When the surface reaction CH₃OH* → CH₃* + OH* on the (101̄5) facet of Ru precovered with 1.8 acac nm⁻² (1.69 nm² cell, acac: acetylacetonate) is calculated with RPBE//rev-vdW-DF2 (remark: not checked against measurements), the reaction energy with each species adsorbed separately is -0.86 eV.

We ran r²SCAN+rVV10//rev-vdW-DF2 on H elimination from cyclo[CH₂CH₂CHCHCH]* to give CpH* and H* on the Al/Ru-terminated (110) facet of RuAl (remark: not checked against measurements; the slab's lower magnetic state isn't used) and found that its reaction energy with each species adsorbed separately is -0.52 eV.

When *CH₃CH₂OH + *F → *CH₃CH₂O + *HF on Pt(111) is calculated with rev-vdW-DF2 (remark: not checked against measurements), the reaction energy with each species adsorbed separately is -0.04 eV.

We ran RPBE//r²SCAN+rVV10 on the reaction O-SiMe2(NMe2)* + H2O → O-SiMe2(OH)* + HNMe2 (co-reactant's ligand exchange; following O-H* + SiMe2(NMe2)2 → O-SiMe2(NMe2)* + HNMe2; the grafted Si is bonded to one O of the surface) on amorphous InGaZnO4 with 6.9 OH per nm² (1.16 nm² cell) (remark: not checked against measurements; one patch of a glass that a learned potential made; the by-product is still bonded) and found that its ΔE_rxn from separated reactants to products still adsorbed on the surface is 0.82 eV.

We ran RPBE//rev-vdW-DF2 on the ligand-loss step Al(dmap)(CH₃)* → Al(CH₃)* + dmap* on the Al-terminated (100) facet of NiAl (dmap: 1-dimethylamino-2-propoxide) (remark: this method puts whole depositions too far uphill) and found that its reaction energy with each species adsorbed separately is -0.56 eV.

When O elimination from cyclo[CH(O)CH₂CH₂CHCHCH₂CH₂CH]* on Ir(100) to give cod* + O* (cod: 1,5-cyclooctadiene) is calculated with RPBE//rev-vdW-DF2 (remark: not checked against measurements), the reaction energy with each species adsorbed separately is -0.72 eV.

We ran r²SCAN+rVV10//rev-vdW-DF2 on the reaction NiCp2* + H* → Ni(Cp)* + CpH* on Ni(111) (remark: this method puts whole depositions too far uphill) and found that its reaction energy with each species adsorbed separately is -1.06 eV.

We ran r²SCAN+rVV10 on the reaction Si-O + H2S → Si-SH + H-O of one molecule with one Si-O bond in SiO₂ (amorphous, Si:OH = 6:1, model formula Si₃₆O₇₅H₆) (at one 1.59 Å bond picked as typical, with the attacked Si bonded to 4 O, and the leaving O to 2 Si at an angle of 172° to the bond) (remark: this method missed its lab check on reaction energies; the glass is a bond-switching model; the attacked bond doesn't fully break) and found that its reaction energy relative to the gas-phase molecule and the pristine glass (negative = exothermic) is 1.63 eV.

When the elementary step SiH₃Cl* → SiH₂Cl* + H* on RuSi(110) (CsCl structure, Ru/Si termination) precovered with 14.4 Si nm⁻² (0.97 nm² cell) is calculated with rev-vdW-DF2 (remark: not checked against measurements; the surface itself rearranges), the reaction energy with each species adsorbed separately is -0.41 eV.

We ran r²SCAN+rVV10//rev-vdW-DF2 on the reaction Al(CH3CH(CH2)CH3)(Cp)* → Al(Cp)* + CH3CH(CH2)CH3* on Al/Cu-terminated θ-CuAl2(101) (remark: this method puts whole depositions too far uphill) and found that its reaction energy with each species adsorbed separately is -0.20 eV.

We ran RPBE//rev-vdW-DF2 on the reaction Hf(N(CH3)2)4* → Hf(CH3NCH2)(N(CH3)2)3* + H* on Si-terminated HfSi(210) (axes b < c < a) (remark: this method puts whole depositions too far uphill) and found that its reaction energy with each species adsorbed separately is -0.02 eV.

We ran optB88-vdW//rev-vdW-DF2 on the reaction SiN(C(CH3)(NCH3))(CH3)* → Me-amd* + Si* on Co/Si-terminated CoSi2(110) (Me-amd: N,N'-dimethylacetamidinate) (remark: not checked against measurements) and found that its reaction energy with each species adsorbed separately is 0.04 eV.

When the reaction CoCp2 → Co(C5H5)* + C5H5* (dissociative adsorption) on bare TiN(100) (1.16 nm² cell) is calculated with r²SCAN+rVV10 (remark: not checked against measurements), the reaction energy relative to the separated reactants is -1.97 eV and the best-site reaction energy, separated reactants to product (best of the sites found) is -2.70 eV.

We ran r²SCAN+rVV10 on the ligand transfer F* + SiCl4 → Cl* + SiFCl3, which hands Cl to a top Al atom (originally bonded to 5 F; already with 1 Cl in place of as many F) on five-coordinate site of α-AlF₃(011̄2) (1.92 nm² cell) (remark: not checked against measurements; other bonds change too; the ligand ends on another atom) and found that its reaction energy from the most stable bound state found to the separated products is 1.11 eV.

We ran RPBE//r²SCAN+rVV10 on the reaction O-H* + O-TiI3* → (O)2TiI2* + HI (later ligand exchange; following O-H* + TiI4 → O-TiI3* + HI; the grafted Ti is bonded to one O and one OH of the surface) on amorphous SiO2 with 4.1 OH per nm² (1.45 nm² cell) (remark: not checked against measurements; one patch of a glass that a learned potential made) and found that its reaction energy to the separated products is -0.25 eV, its reaction energy, final state = products on the surface before desorption is -0.09 eV and its desorption energy of the volatile product is -0.15 eV.

When the reaction GeH2* → Ge* + H2(g) (elimination from an adsorbed fragment; the group's H leaves with one of its own H atoms) bridging the two atoms of one dimer (Ge and Ge) on hydrogen-passivated (2×1) reconstruction of the germanium (001) surface, outside the reaction site (2.56 nm² cell) is calculated with r²SCAN+rVV10 (remark: not checked against measurements; the surface rearranged as it relaxed), the reaction energy to the separated products is 0.73 eV, the reaction energy, final state = products on the surface before desorption is 0.70 eV and the desorption energy of the volatile product is 0.03 eV.

When the cyclo[C(CH₂CH₃)(SiCl₂)CHCHCHCH]* → cyclo[C(CH₂CH₃)(SiCl)CHCHCHCH]* + Cl* step on NiSi(010) (mixed Ni/Si termination, axes b < a < c) is calculated with RPBE//rev-vdW-DF2 (remark: not checked against measurements; may include a sideways shift of the top layer, which this method favours), the reaction energy with each species adsorbed separately is -0.12 eV.

When the reaction Si-Si + HCl → Si-Cl + H-Si of one molecule with one Si-Si bond in hydrogenated amorphous silicon, with 10% H (modelled as H12Si108) (lowest found in a search over such bonds) is calculated with rev-vdW-DF2 on r²SCAN+rVV10 geometries (remark: the same calculation in r2SCAN+rVV10 missed its lab check on reaction energies; a learned potential made the glass; some cells of the glass have a lower form), the reaction energy relative to the gas-phase molecule and the pristine glass (negative = exothermic) is -1.64 eV.

We ran r²SCAN+rVV10 on the reaction Si-O + NH3 → Si-NH2 + H-O of one molecule with one Si-O bond in Y₂Si₂O₇ in non-crystalline form (lowest found in a search over such bonds) (remark: this method missed its lab check on reaction energies; a learned potential made the glass; the search is unsure in glasses with a metal) and found that its reaction energy relative to the gas-phase molecule and the pristine glass (negative = exothermic) is -0.02 eV.

We ran rev-vdW-DF2 on the surface reaction MoO₂Br₂_ads → MoO₂Br_ads + Br_ads on tetragonal MoSi₂(110) terminated by both Mo and Si atoms (remark: this method puts whole depositions too far uphill) and found that its reaction energy with each species adsorbed separately is 0.05 eV.

When the reaction SiH3CH3* → CH3* + SiH3* on Si-terminated tetragonal WSi2(112) precovered with 14.5 Si per nm² (1.24 nm² cell) is calculated with r²SCAN+rVV10//rev-vdW-DF2 (remark: not checked against measurements; the surface itself rearranges; the layer rearranges into a lower form than its reference; an adsorbed state may be short-lived; the search may have missed a lower arrangement of the layer), the reaction energy with each species adsorbed separately is -1.52 eV.

We ran RPBE//rev-vdW-DF2 on the elementary step SiCl₂SiCl₃* + * → SiCl₃* + SiCl₂* on Si-terminated Mo₅Si₃(110) (remark: not checked against measurements) and found that its reaction energy with each species adsorbed separately is -0.84 eV.

When the reaction C2H5* + H* → C2H6(g) (recombinative desorption) at two top atoms that face each other across a trough (Ga-C2H5 and N-H) on otherwise clean (101̄0)-oriented GaN surface (1.32 nm² cell) is calculated with RPBE//r²SCAN+rVV10 (remark: not checked against measurements), the reaction energy to the separated products is 0.47 eV, the reaction energy, final state = products on the surface before desorption is 0.67 eV and the desorption energy of the volatile product is -0.20 eV.

When the reaction Hf(N(CH3)2)Cp(NH)* → Hf(HN(CH3)2)CpN* on Hf/N-terminated HfN(100) is calculated with optB88-vdW//rev-vdW-DF2 (remark: this method puts whole depositions too far uphill), the reaction energy with each species adsorbed separately is 2.11 eV.

We ran r²SCAN+rVV10//rev-vdW-DF2 on the reaction Sc(CH3NCH2)* → Sc* + CH3NCH2* on Sc/Si-terminated ScSi(010) (axes c < a < b) (remark: this method puts whole depositions too far uphill) and found that its reaction energy with each species adsorbed separately is 1.81 eV.

We ran r²SCAN+rVV10//rev-vdW-DF2 on the bond scission of adsorbed HCO that gives CH* and O* on rhodium (100) (remark: not checked against measurements) and found that its reaction energy with each species adsorbed separately is -0.30 eV.

When the etch step (*N)SiF3 + HF(g) + NH3(g) → *NH + NH3(g) + SiF4(g) (HF breaking the last Si-N back bond, with NH3 as the proton's relay; once the site has reacted with 2 HF) on amorphous Si₃N₄ with NH₂ and NH surface densities of 4.3 and 4.3 nm⁻² (at the Si that starts bonded to F at 1.57, F at 1.58, F at 1.59 and N at 1.68 Å, whose 1.68 Å bond breaks, 1.16 nm² cell) is calculated with RPBE//r²SCAN+rVV10 (remark: not checked against measurements; its edge-sharing tetrahedra may be unusually reactive; one patch of a glass that a learned potential made; one site of one small amorphous model; the reference surface relaxed to a lower form; the surface is metastable, as it has a lower form), the relative energy of the separated products (separated reactants = 0) is -1.40 eV, the E(adsorbed products) − E(separated reactants) is -1.58 eV and the energy to remove the two co-adsorbed product molecules to the gas phase is 0.18 eV.

When the reaction AlH(dmap)* → Al(dmap)* + H* on Al-terminated Ni2Al3(10-11) (dmap: 1-dimethylamino-2-propoxide) is calculated with optB88-vdW//rev-vdW-DF2 (remark: this method puts whole depositions too far uphill), the reaction energy with each species adsorbed separately is -0.02 eV.

We ran rev-vdW-DF2 on the surface reaction AlHI₂* → AlI₂* + H* over η2-CuAl(001) (Al/Cu termination, b < c < a setting) (remark: this method puts whole depositions too far uphill) and found that its reaction energy with each species adsorbed separately is 0.12 eV.

We ran r²SCAN+rVV10 on the reaction F* + H* → HF(g) (recombinative desorption) at facing atoms of two dimer rows (Ge-F and Ge-H) on Si(001) 2x1 (rest of the surface covered with H) (2.36 nm² cell) (remark: not checked against measurements; a state with two lone dangling bonds may have a lower, spin-polarized form) and found that its reaction energy to the separated products is 2.10 eV, its reaction energy excluding product desorption is 1.90 eV and its energy of desorption of the volatile reaction product is 0.20 eV.

We ran HSE06-D3(BJ)//r²SCAN+rVV10 on the reaction O-Sn(iPr)(NMe2)2* + H2O → O-Sn(iPr)(NMe2)(OH)* + HNMe2 (co-reactant's ligand exchange; following O-H* + Sn(iPr)(NMe2)3 → O-Sn(iPr)(NMe2)2* + HNMe2; the grafted Sn is bonded to one O and two OH of the surface) on hydroxylated β-Ga2O3(010), with 5.8 terminal OH and 5.8 bridging OH per nm² (1.37 nm² cell) (remark: not checked against measurements; other bonds change too; the reference surface relaxed to a lower form) and found that its reaction energy after desorption of the gaseous product, relative to the separated reactants is 0.23 eV and its desorption energy of the volatile product is 0.65 eV.

When the etch step *TiF + *O + HF(g) + HF(g) → *TiF-F + *O-H + HF(g), where F is shared with Ti (HF splitting its H-F bond over TiF and O, with a second HF as the proton's relay) on fluorinated anatase TiO₂(101) with 5.2 terminal and 5.2 bridging F per nm² (at a site with one Ti that starts bonded to O at 1.86, O at 1.93, O at 1.93, O at 1.96, O at 2.00 and F at 1.98 Å, 1.16 nm² cell) is calculated with rev-vdW-DF2//r²SCAN+rVV10 (remark: not checked against measurements; an adsorbed atom ends beneath the surface), the energy of the separated products relative to the separated reactants for the best site found is 0.45 eV.